Computed values

| Compound | Symmetry | measured | Method | Result |
|---|---|---|---|---|
| LaTiSbS6 | Pnma | - | r2SCAN+rVV10 | density 3.93 g/cm³; energy above competing phases 85 meV/atom; cohesive energy 4.62 eV/atom |
| FePO4 | P-1 | - | r2SCAN+U | shear modulus 35 GPa; Young's modulus 91 GPa |
| SrZnGa2S5 | P1 | - | r²SCAN | formation energy -1.2 eV/atom |
| AsSe2 | P-1 | - | HSE06 | computed band gap 1.6 eV |
| Co3Ru | P-6m2 | - | r²SCAN | magnetic moment 0.0 μB/atom |
| Mn3S4 | P-1 | - | r2SCAN+rVV10 | density 3.88 g/cm³; cohesive energy 4.21 eV/atom; states at Fermi level 0.058 per eV per atom |
| AcBiOF4 | P3m1 | - | r²SCAN | formation energy -3.3 eV/atom |
| 2H-NbSe2 | P63/mmc | density 6.3 g/cm³ (hexagonal, 298 K) | r²SCAN | density 5.86 g/cm³; energy above competing phases -57 meV/atom; cohesive energy 4.84 eV/atom; states at Fermi level 0.26 per eV per atom |